First-principles data

formula & method & remark & result \\
\hline
cubic NaF(100)/hexagonal BN(0001) heterojunction & r2SCAN+rVV10 with HSE06 band edges & - & valence band offset ΔE$_v$ (positive if lower in the substrate) -1.98 eV; conduction band offset ΔE$_c$ (positive if lower in the substrate) 1.34 eV \\
C15 YPt$_2$(110) with a D03 LaMg$_3$(110) overlayer & r2SCAN+rVV10 & - & ideal work of separation 3.00 J/m^2; shortest interatomic distance across the interface 2.53 Å; ΔΦ (film relative to the substrate) -0.854 eV \\
Pt$_3$Hf electrode on a-Al$_2$O$_3$ & r2SCAN & a learned potential made the glass; this method failed a lab check: effective work function on HfO₂ & EWF 4.89 eV \\
α-Zn$_2$SiO$_4$(12$\bar{3}$$\bar{1}$) with a hexagonal Zr(0001) overlayer, coincidence cell 3 & r2SCAN+rVV10 & this method failed a lab check: work of separation & ideal work of separation 2.84 J/m^2 \\